Simulation summary

Task: estimate the rev-vdW-DF2 result for lithium hexafluorotitanate (Li$_2$TiF$_6$) in P-31m (+1.12% shear strain between [0001] and [1-100]).
Answer: calculated E$_{gap}$ 4.58 eV

Task: estimate the r2SCAN+D3(BJ)+SOC result for FrHO in Cmc2$_1$.
Answer: calculated smallest direct gap 3.803 eV

Task: estimate the optB88-vdW result for PdPtHfAl in F-43m (remark: doubtful: it includes the strain energy of another functional's geometry).
Answer: heat of formation -1.01 eV/atom

Task: estimate the DFT-r2SCAN result for MgCd3HgSe5 in R3m.
Answer: heat of formation -0.80 eV/atom

Task: estimate the DFT-r2SCAN result for InLaSe$_3$ in Pnma.
Answer: lowest zone-center optical phonon frequency (negative if imaginary) 35.01 cm⁻¹

Q: What does MACE-MPA-0 (machine-learned potential) give for Zr3NbO8 in P-43m?
A: The heat of formation is -3.26 eV/atom.

Q: What does DFT-HSE06 give for AZTS (Ag$_2$ZnSnS$_4$) in Pc (+1.5% biaxial strain in the (001) plane)?
A: The average volume per atom is 23.7 Å³/atom.

Task: estimate the DFT-HSE06 result for Ga2TeSSe in Cc.
Answer: average volume per atom 29.4 Å³/atom